Calculated properties

When a PtSn₄(001) slab (Ccce, no. 68) (12.7 Å film) is calculated with DFT (LDA), the DOS within ~0.2 eV of EF is 0.463 states/eV per atom.